Simulation summary

formula  symmetry  method  formation energy per atom [eV per atom]
orthorhombic CoW2B2  No. 71  r2SCAN meta-GGA  -0.42